Computed values

A surface Ti atom (bonded to 6 O; 1.4 Å below the adsorbate-free surface's top heavy atom) beside the adsorbed product of the step O-Ti(OEt)3* + H2O → O-Ti(OH)(OEt)2* + EtOH (earlier: Ti(OEt)4 monomer binds at O-H and loses OEt as EtOH) on hydroxylated anatase TiO2(001) surface (4.7 terminal OH/nm²) (surface concentration Γ = 0.78 nm⁻²) was studied in r²SCAN on r²SCAN+rVV10 geometries (remark: the real surface's full reconstruction is left out; the product may have lower forms), where its ground-state q_Bader(Ti) equals 2.29 e and its Bader charge of Ti with the core hole (hole charge included) equals 2.09 e.